Computed values

formula & space group & system & functional & remark & result \\
\hline
Nb6WC2N5 & P3m1, trigonal & +0.5% biaxial strain in the (0001) plane & PW91 & doubtful: it includes the strain energy of another functional's geometry & energy relative to the unstrained cell -3.958 meV/atom \\
InGaPAs & P3m1 & +2% biaxial strain in the (0001) plane & DFT (PBE) & - & energy relative to the unstrained cell 7.580 meV/atom; mean in-plane stress, positive in tension 2.401 GPa \\
CuI & - & 2D sheet, -1.5% uniaxial strain in its plane, at right angles to a shortest lattice vector & PBEsol+D3(BJ) & - & energy relative to the unstrained cell 1.291 meV/atom; uniaxial stress, positive in tension -0.624 N/m \\
In2Ga2P3Sb & Amm2, orthorhombic & +1.5% shear strain between [001] and [010] & DFT (PBEsol) & - & energy relative to the unstrained cell 0.736 meV/atom; shear stress 0.634 GPa \\
MnFeNi2 & Pmmm, orthorhombic & -0.75% biaxial strain in the (010) plane & MEAM (force field) & - & energy relative to the unstrained cell 0.866 meV/atom; mean in-plane stress, positive in tension -1.601 GPa \\
SrRuO3 & Pnma & +2.4% biaxial strain in the (100) plane, other dimensions held & DFT (PBEsol) & - & energy relative to the unstrained cell 16.45 meV/atom; mean in-plane stress, positive in tension 9.147 GPa \\
ordered Cd0.5Mg0.5Te & P3m1, trigonal & -1.6% biaxial strain in the (0001) plane & PET-MAD-S 1.6 (machine-learned potential) & - & energy relative to the unstrained cell 3.499 meV/atom; mean in-plane stress, positive in tension -0.991 GPa \\
Pd2Ni2GeSi3 & Pm, monoclinic & +3% shear strain between [010] and [100] & SevenNet-0 (machine-learned potential) & doubtful: it relaxed to a cell whose proportions differ from the given one's by over 8% & energy relative to the unstrained cell 2.334 meV/atom; shear stress 1.774 GPa \\
MgCd3Zn2O6 & P3m1, trigonal & +3.38% shear strain between [11-20] and [1-100] & DFT (PBE) & - & energy relative to the unstrained cell 1.411 meV/atom; shear stress 0.922 GPa \\
Nb3MoS7Se & P3m1, trigonal & +0.5% biaxial strain in the (0001) plane & DFT-LDA & - & energy relative to the unstrained cell 0.707 meV/atom; mean in-plane stress, positive in tension 1.229 GPa \\
Ga4AlAsPSb3 & Cm, monoclinic & +3% uniaxial strain along [001], other dimensions held & PET-MAD-S 1.6+D3(BJ) (machine-learned potential) & - & energy relative to the unstrained cell 8.291 meV/atom; uniaxial stress, positive in tension 3.434 GPa \\
Ag3Cu3Sn2 & Pmm2, orthorhombic & +0.75% biaxial strain in the (100) plane & DFT-LDA & doubtful & energy relative to the unstrained cell 0.558 meV/atom \\
Be3B2O6 & P42/mnm, tetragonal & -1% uniaxial strain along [100] & PET-OMat-S+D3(BJ) (machine-learned potential) & - & energy relative to the unstrained cell 0.537 meV/atom; uniaxial stress, positive in tension -2.346 GPa \\
TiAs & P63/mmc & +1% biaxial strain in the (0001) plane & PET-OMat-S (machine-learned potential) & - & energy relative to the unstrained cell 1.759 meV/atom; mean in-plane stress, positive in tension 1.615 GPa \\
NiWO4 & P2/c, monoclinic & +1.5% biaxial strain in the (001) plane, other dimensions held & PET-OMat-S (machine-learned potential) & - & energy relative to the unstrained cell 5.094 meV/atom; mean in-plane stress, positive in tension 4.651 GPa \\
purple plague (AuAl2) & Fm-3m, cubic & -1.5% uniaxial strain along [001] & PET-OMat-S (machine-learned potential) & - & energy relative to the unstrained cell -0.059 meV/atom; uniaxial stress, positive in tension 0.051 GPa \\
SiO2 & Cc & +2.4% shear strain between [100] and [010] & PET-OMat-S (machine-learned potential) & - & energy relative to the unstrained cell 0.798 meV/atom; shear stress 0.602 GPa \\
TaTe2 & - & sheet, +4.5% biaxial strain in its plane & CHGNet 0.3.0 (machine-learned potential) & - & energy relative to the unstrained cell 8.751 meV/atom; mean in-plane stress, positive in tension 0.994 N/m \\
WMo & Cmme & -1% biaxial strain in the (010) plane & EAM (force field) & - & energy relative to the unstrained cell 5.195 meV/atom; mean in-plane stress, positive in tension -5.375 GPa \\
SnZrGe2Si2N8 & Pm, monoclinic & -1.5% biaxial strain in the (010) plane & PET-OMAD-S (machine-learned potential) & - & energy relative to the unstrained cell 5.005 meV/atom; mean in-plane stress, positive in tension -4.169 GPa \\
B8N7P & Cm & +1.6% uniaxial strain along [100], other dimensions held & PET-MAD-S 1.6 (machine-learned potential) & - & energy relative to the unstrained cell 4.060 meV/atom; uniaxial stress, positive in tension 12.20 GPa \\
ordered Mg0.25Zn0.75O & I-42m, tetragonal & +1.5% biaxial strain in the (001) plane & SevenNet-l3i5 (machine-learned potential) & - & energy relative to the unstrained cell 1.589 meV/atom; mean in-plane stress, positive in tension 1.347 GPa \\
CoAg2Cu2 & R3m, rhombohedral & +1% biaxial strain in the (0001) plane & EAM (force field) & - & energy relative to the unstrained cell 1.789 meV/atom; mean in-plane stress, positive in tension 1.980 GPa \\
ZnTe & - & -1.6% uniaxial strain along [001] & RPBE & - & energy relative to the unstrained cell 0.954 meV/atom; uniaxial stress, positive in tension -0.604 GPa \\